Calculated properties

Calculations on hexagonal Sc2SbSe [P-6m2] with r2SCAN yield a density of electronic states g(E) within roughly 0.2 eV on either side of the Fermi level of 0.444 states/eV per atom and a Fermi-surface average of v_F of 4.336 10⁵ m/s.